{"formula": "hydroxylated β-Ga2O3(010), with 5.8 terminal OH and 5.8 bridging OH per nm², after replacing 2.9 OH per nm² by Cl", "case": "1.37 nm² cell", "xc": "r²SCAN+rVV10", "remark": "from a provisional projection", "pre-modification mean ICOHP of the back bonds to O that survive, at surface Ga that becomes bonded to 1 added Cl [eV]": -4.82, "ICOHP_avg,after of retained Ga–O back bonds for surface Ga coordinated by 1 added Cl [eV]": -4.77}
{"formula": "amorphous phase of InGaZnO4 (270 K/ps quench)", "case": "O atom (neighbours Ga at 1.85 Å (which has 4 O), Ga at 1.96 Å (4 O), Zn at 2.00 Å (4 O); 2.29 Å from the defect) at an O vacancy (charge +2; the missing O was bonded to 1 In, 1 Ga and 1 Zn; nearest metals In at 1.9 Å, Zn at 2.0 Å, Ga at 2.5 Å, Ga at 3.1 Å and Ga at 3.3 Å)", "xc": "LAK on r²SCAN geometries", "remark": "such values missed their lab check; a learned potential made the glass", "¹⁷O quadrupole coupling C_Q (eQV_zz/h) [MHz]": 3.27, "EFG asymmetry parameter η": 0.73}
{"formula": "substitutional O at one Se site next to a vacant Se site in the same Se plane of freestanding single-layer 2H-WSe2", "xc": "HSE06", "remark": "a lower bound, as the guest's own compounds aren't counted; not checked against measurements", "E_f (q = 0, W-rich, μ_O from O2 gas) [eV]": -0.40, "E_f (q = 0, Se-rich, μ_O from O2 gas) [eV]": 1.54}
{"formula": "HfCp2Cl2 adsorbed on hydroxylated α-Al2O3(0001), with 15.3 bridging OH per nm²", "case": "molecular adsorbate, areal density 0.73 nm⁻²", "xc": "r²SCAN+rVV10", "surface deformation energy [eV]": 0.12, "deformation energy of the adsorbate [eV]": 0.04, "interaction energy of the deformed adsorbate and surface [eV]": -1.15, "nonlocal dispersion contribution to the adsorption energy [eV]": -0.54}
{"formula": "an isolated pair of neutral Zr and Ru atoms", "case": "lowest electronic state found, head-on collision, by centre-of-mass energy", "xc": "scalar-relativistic LDA", "remark": "not checked against measurements", "distance of closest approach at 1000 eV [Å]": 0.669, "distance of closest approach at 3000 eV [Å]": 0.4746}
{"formula": "free-standing (010) slab of monoclinic (P21/c) HfO2 with 6 cation layers", "case": "adsorbate density 1 H2O/26 Å² on each face", "xc": "HSE06 on r²SCAN+rVV10 geometries", "remark": "not checked against measurements", "total energy referenced to the bulk monoclinic (P21/c) crystal and isolated H2O molecules at T = 0 K [meV per cation]": 182.3}
{"formula": "one Ag adatom on a bare (010)-oriented NiSi surface (Pnma cell with its shortest axis along b)", "xc": "transition-state theory on rev-vdW-DF2 with r²SCAN+rVV10's prefactor", "remark": "the same calculation in r2SCAN+rVV10 missed its lab check on barriers; the thin slab distorts; the surface is metastable, as it has a lower form", "single-path hopping rate in the most favourable direction at 25 °C [s⁻¹]": 2.5e+08, "single-path hopping rate in the most favourable direction at 100 °C [s⁻¹]": 1.5e+09, "single-path hopping rate in the most favourable direction at 250 °C [s⁻¹]": 1.2e+10, "single-path hopping rate in the most favourable direction at 400 °C [s⁻¹]": 3.7e+10}
{"formula": "the gas-phase dissociative electron attachment e⁻ + Me2NNH2 → CH3N(CH2)NH2⁻ (as loosely held pieces) + H", "case": "parent molecule: 1,1-dimethylhydrazine", "xc": "ωB97M-V//ωB97X-D3(BJ)", "remark": "not checked against measurements", "thermodynamic threshold (T = 0 K) [eV]": 2.78}
{"formula": "amorphous oxide with a metal composition of In:Ga:Zn = 1:4:1", "case": "O atom (bonded to 2 Ga and 1 Zn; 1.58 Å from the defect) at an O vacancy holding two H (charge +2; as one H on metal and a hydroxyl; the missing O was bonded to 1 In and 2 Ga; nearest metals Ga at 1.6 Å, Ga at 2.0 Å, In at 2.6 Å, Ga at 3.2 Å and Ga at 3.3 Å)", "xc": "LAK on r²SCAN geometries", "remark": "such values missed their lab check; a learned potential made the glass", "¹⁷O quadrupole coupling C_Q (eQV_zz/h) [MHz]": 3.66}
{"formula": "silicon", "case": "hydrogen–tin defect pair (H_i–Sn_Si), charge 0, spin 1/2, about C3v symmetry, nucleus: Si with 4 Si at 2.35 to 2.36 Å, 3.95 Å from the atom with the most spin, mean of 3 alike", "xc": "PBEsol on HSE06 geometries", "remark": "this charge is never the stable one; sensitive to the k-mesh; the isotropic part lacks core polarization", "²⁹Si Fermi contact term [MHz]": -6.59, "²⁹Si anisotropic hyperfine parameter b (with A∥ = a + 2b) [MHz]": -2.86}
{"formula": "the gas-phase dissociative ionization e⁻ + SnOBr2 → SnBr2⁺ + O + 2 e⁻", "xc": "CCSD(T)//ωB97X-D3(BJ)", "remark": "not checked against measurements", "thermodynamic threshold (T = 0 K) [eV]": 12.03}
{"formula": "amorphous oxide of In and Zn in the atomic ratio 2:1", "case": "In atom (neighbours O at 2.12, 2.14, 2.16 and 2.17 Å; nearest metal In at 3.04 Å; 4.9 Å from the defect) with the most spin in its sphere at an O vacancy holding one H (charge 0; as H on metal; the missing O was bonded to 4 In; nearest metals In at 2.0 Å, In at 2.2 Å, In at 2.2 Å, In at 2.7 Å and Zn at 3.6 Å)", "xc": "LAK on r²SCAN geometries", "remark": "not checked against measurements; a learned potential made the glass; it may ionize in a larger cell; the isotropic part lacks core polarization; this form is never the stable one in HSE06", "isotropic part of the ¹¹⁵In hyperfine tensor [MHz]": 2101, "principal ¹¹⁵In hyperfine coupling constant of least magnitude [MHz]": 2038, "second-strongest principal hyperfine coupling to the indium-115 nucleus [MHz]": 2039, "A_max(¹¹⁵In) (hyperfine principal value of largest magnitude) [MHz]": 2226}